According to r2SCAN+rVV10, K2BaP6 (space group P6/mmm) has a heat of formation of -0.67 eV atom⁻¹.

According to r2SCAN meta-GGA, Os3Ta2Y (space group P4mm) has a heat of formation of -0.35 eV atom⁻¹.

At the r2SCAN meta-GGA level, SnCaSe2 (space group R-3m) shows a heat of formation of -1.32 eV atom⁻¹.

According to r2SCAN+U, Sr2MnO4F2·H2O (space group P-421m) has a heat of formation of -2.32 eV atom⁻¹.

At the r2SCAN+U level, RuCoBa2O6 (space group I4/mmm) shows a heat of formation of -2.10 eV atom⁻¹.

According to DFT (PBE), KU2Se6 (space group Immm) has a heat of formation of -1.08 eV atom⁻¹.

At the DFT (PBE) level, SnPtTe (space group Pca2_1) shows a heat of formation of -0.51 eV atom⁻¹.

As measured, NaBF4 (Cmcm) has a formation enthalpy of -1844.7 kJ/mol (298 K). At the r2SCAN meta-GGA level, NaBF4 (space group P3121) shows a heat of formation of -3.16 eV atom⁻¹.

According to DFT (PBE), HfTi2Ni9 (space group R-3m) has a heat of formation of -0.48 eV atom⁻¹.

According to r2SCAN meta-GGA, Au5Pd2K2Rb (space group Cmmm) has a heat of formation of -0.24 eV atom⁻¹.

At the r2SCAN+U level, LiGaO2 (space group Cmc21) (no spin) shows a heat of formation of -2.22 eV atom⁻¹.

According to r2SCAN+rVV10, ScKSe2 (space group P-3m1) has a heat of formation of -1.86 eV atom⁻¹.